Calculated properties

Within RPBE on rescaled rev-vdW-DF2 geometries, Cu replacing one Si atom at a depth of 0.6 Å in Ni-terminated δ-Ni$_2$Si(100) (indices refer to a cell with b < a < c) (remark: the same calculation in rev-vdW-DF2 missed its lab check on pure metals) is found to have an energy of segregation from the corresponding site 3.5 Å deep to this site (negative if favorable) of 0.28 eV.